Calculated properties

compound	symmetry	case	method	remark	result	observed
AgAl₂Co	P4/mmm, tetragonal	(110) surface, 6.0 Å film	PBEsol	-	density of states within about 0.2 eV of the Fermi energy 0.714 states/eV per atom	-
AlGa₃La₂Ni₂	Cmmm, orthorhombic	(100) surface, 4.2 Å film	PBE	-	density of states within about 0.2 eV of the Fermi energy 1.121 states/eV per atom	-
elemental silver (Ag)	R3̄m, rhombohedral	-	PBEsol	-	density of states within about 0.2 eV of the Fermi energy 0.277 states/eV per atom; mean Fermi speed 12.93 10⁵ m/s	-
CuLa₂Si	P4/mmm, tetragonal	(110) surface, 7.7 Å film	PBE	-	density of states within about 0.2 eV of the Fermi energy 0.942 states/eV per atom	-
Cl₄CuFe	C2/m, monoclinic	nanosheet, 2 layers	LDA	-	density of states within about 0.2 eV of the Fermi energy 0.611 states/eV per atom; near-EF spin polarization -85.89 %; largest local magnetic moment (spin contribution) 3.571 μ_B	-
CoSO	P3m1	-	PBE+U	-	density of states within about 0.2 eV of the Fermi energy 0.171 states/eV per atom; mean Fermi speed 3.438 10⁵ m/s; near-EF spin polarization 57.98 %; largest local magnetic moment (spin contribution) 1.367 μ_B	-
Cu₃Zn	Pmmm, orthorhombic	(110) surface, 4.2 Å film	PBEsol	doubtful	density of states within about 0.2 eV of the Fermi energy 0.448 states/eV per atom	-
CuGa2SiN4	P-6m2	(11-20) surface, 6.4 Å film	PBE	-	density of states within about 0.2 eV of the Fermi energy 0.315 states/eV per atom	-
SSnTe	P3m1, trigonal	nanosheet, 5 layers	PBEsol+D3	-	density of states within about 0.2 eV of the Fermi energy 0.327 states/eV per atom	-
GeNiPtSi	Pmc2₁, orthorhombic	(110) surface, 9.1 Å film	LDA	-	density of states within about 0.2 eV of the Fermi energy 0.372 states/eV per atom	-
B20 manganese monosilicide	-	-	LDA	-	density of states within about 0.2 eV of the Fermi energy 0.683 states/eV per atom; near-EF spin polarization -40.17 %; largest local magnetic moment (spin contribution) 1.103 μ_B	ordered moment = 0.4 μB (cubic B20, for Mn, helimagnetic ordered state)
KHg2	-	(110) film, about 9 Å thick, with Au for the outermost Hg	PBEsol	-	density of states within about 0.2 eV of the Fermi energy 0.346 states/eV per atom	-